Simulation summary

PET-OMat-S (machine-learned potential) predicts that AuGaS2 [P-3m1] has a lowest zone-centre optic mode frequency (negative when imaginary) of -45.23 cm-1.
LDA gives a two-dimensional crystal of ZrSSe (in-plane strain: +2%, biaxial) a CBM effective mass of 0.46 m_e.
PBE gives MnFePt6 [P4/mmm] (keeping the MnFeNi6 lattice) an average nearest-neighbour interatomic distance of 2.513 Å and an average nearest-neighbor distance at the 12-coordinate Pt site of 2.516 Å.
MACE-MPA-0+D3(BJ) (machine-learned potential) predicts that Y4AsO4Cl [P2/m] (-0.5% uniaxial strain along [010]) has a strain energy of 0.151 meV atom⁻¹ and a longitudinal stress in uniaxial tension (+) or compression (−) of -0.576 GPa.